Computed values

1. Sn5Se6 (space group C2/m, No. 12): MACE-MPA-0 (machine-learned potential) E_f -0.41 eV atom⁻¹
2. Sc2AuGa3 (space group P3m1): PET-MAD-S 1.6 (machine-learned potential) E_f -0.74 eV atom⁻¹
3. MnRu2PdCo2 (space group P4mm, No. 99): HSE06 (remark: not the ground state; doubtful: it includes the strain energy of another functional's geometry) E_f 0.11 eV atom⁻¹
4. BaBi2Ga2O7 (space group R32, No. 155): r²SCAN E_f -1.94 eV atom⁻¹
5. HfV2N (space group P4/nmm): HSE06 E_f -0.94 eV atom⁻¹
6. VRuIrSi3 (space group Pmm2, No. 25): MACE-MPA-0 (machine-learned potential) E_f -0.41 eV atom⁻¹
7. scheelite ErAsO4: PBEsol (remark: doubtful: the run may have ended in a false, metastable or unconverged electronic or spin state) E_f -2.30 eV atom⁻¹
8. Ta2TiSi2C5 (space group P3m1, No. 156), P3m1 configuration, 10% heteroatomic pairs: r²SCAN E_f -0.17 eV atom⁻¹
9. LiZnGe (space group P6_3/mmc, No. 194): PBEsol E_f -0.20 eV atom⁻¹
10. ZrW2HfC4 (space group C2/m, No. 12): LAK (remark: doubtful: it includes the strain energy of another functional's geometry) E_f -0.45 eV atom⁻¹
11. K2CdSi (space group Cmcm, No. 63): WC (remark: doubtful: it includes the strain energy of another functional's geometry) E_f -0.02 eV atom⁻¹
12. Ge2TiCl7F (space group Cm, No. 8): HSE06 (remark: doubtful: it includes the strain energy of another functional's geometry) E_f -1.34 eV atom⁻¹
13. KTe3 (space group C2/m, No. 12): AM05 (remark: doubtful: it includes the strain energy of another functional's geometry) E_f -0.38 eV atom⁻¹
14. ZnGeF6 (space group P-31c, No. 163): OFR2 E_f -2.37 eV atom⁻¹
15. K2ZnCl2Br2 (space group I4/mmm, No. 139): PBEsol E_f -1.57 eV atom⁻¹
16. Ru5Ir2Si2Ge2 (space group P3m1, No. 156): mBEEF (remark: doubtful: it includes the strain energy of another functional's geometry) E_f -0.14 eV atom⁻¹